With r²SCAN, we obtain for the point defect V_Rh⁰ (site 1 of 3) in Mo3Rh5 (Amm2) (calculated in a cell of 32 atoms) a mean outward shift of the defect site's first shell of neighbours of -0.019 Å and a largest shift of a host atom of 0.065 Å.